HfF4 + CH3C(O)OH → Hf(CH3C(O)O)F3 + HF (protonolysis, gas phase) by CCSD(T)//ωB97X-D3(BJ) (remark: the same calculation in ωB97M-V missed its lab check on transition metals' reaction enthalpies) => ΔH of reaction at 298 K -11.1 kJ mol⁻¹
the gas-phase oxidative addition Rh(C2H4)Cp + HBr → RhH(C2H4)CpBr by ωB97M-V//ωB97X-D3(BJ) (remark: this method missed its lab check on transition metals' reaction enthalpies) => ΔH of reaction at 298 K -153.6 kJ mol⁻¹, Gibbs free energy of the products relative to the reactants at 100 °C and 1 bar -98.6 kJ mol⁻¹, Gibbs free energy of the products relative to the reactants at 200 °C and 1 bar -83.6 kJ mol⁻¹, Gibbs free energy of the products relative to the reactants at 300 °C and 1 bar -68.5 kJ mol⁻¹, Gibbs free energy of the products relative to the reactants at 400 °C and 1 bar -53.5 kJ mol⁻¹
reaction of CuI with SiH2Cl2 to form Cu(SiHCl2) and HI in the gas phase by PW6B95-D3(BJ)//ωB97X-D3(BJ) (remark: not checked against measurements) => ΔH of reaction at 298 K 97.9 kJ mol⁻¹
the gas-phase protolysis InCl3 + HN(CH3)2 → In(N(CH3)2)Cl2 + HCl by ωB97M-V//ωB97X-D3(BJ) => ΔH of reaction at 298 K 86.6 kJ mol⁻¹, Gibbs free energy of the products relative to the reactants at 100 °C and 1 bar 92.3 kJ mol⁻¹, Gibbs free energy of the products relative to the reactants at 200 °C and 1 bar 94.3 kJ mol⁻¹, Gibbs free energy of the products relative to the reactants at 300 °C and 1 bar 96.2 kJ mol⁻¹, Gibbs free energy of the products relative to the reactants at 400 °C and 1 bar 98.1 kJ mol⁻¹
ligand-exchange pathway from NbH3F2 + AlH3 to NbH4F + AlH2F in the gas phase by PW6B95-D3(BJ)//ωB97X-D3(BJ) (remark: not checked against measurements) => ΔH of reaction at 298 K 42.3 kJ mol⁻¹
ligand-exchange pathway from BBr2CH2CH3 + Zn(C2H5)2 to BBr(CH2CH3)2 + Zn(C2H5)Br in the gas phase by PW6B95-D3(BJ)//ωB97X-D3(BJ) (remark: not checked against measurements) => ΔH of reaction at 298 K -121.3 kJ mol⁻¹
the gas-phase insertion InCl3 + SiHCl → In(SiHCl2)Cl2 by PBE0-D3(BJ)//ωB97X-D3(BJ) => ΔH of reaction at 298 K -229.7 kJ mol⁻¹
ligand exchange between IrCl3 and SiH3N(CH3)2 to give Ir(N(CH3)2)Cl2 and SiH3Cl in the gas phase by PBE0-D3(BJ)//ωB97X-D3(BJ) (remark: not checked against measurements; strong spin-orbit coupling is left out) => ΔH of reaction at 298 K -105.2 kJ mol⁻¹
abstraction reaction RhH(PF3)4 + OH → Rh(PF3)4 + H2O in the gas phase by r2SCAN-D4//ωB97X-D3(BJ) (remark: the same calculation in ωB97M-V missed its lab check on transition metals' reaction enthalpies) => ΔH of reaction at 298 K -164.1 kJ mol⁻¹
ligand-exchange pathway from MoO2(C2H5)Br + Zn(C2H5)2 to MoO2(C2H5)2 + Zn(C2H5)Br in the gas phase by PBE0-D3(BJ)//ωB97X-D3(BJ) (remark: not checked against measurements) => ΔH of reaction at 298 K -38.7 kJ mol⁻¹
homogeneous gas-phase protolytic reaction between SiCl2(OCH3)2 and CH3OH producing SiCl(OCH3)3 and HCl by CCSD(T)//ωB97X-D3(BJ) => ΔH of reaction at 298 K -26.4 kJ mol⁻¹
gas-phase ligand-exchange reaction (η5-C5H5)Ni(C3H5) + BCl3 → (η5-C5H5)NiCl + BCl2CH2CHCH2 by PW6B95-D3(BJ)//ωB97X-D3(BJ) (remark: not checked against measurements) => ΔH of reaction at 298 K -13.8 kJ mol⁻¹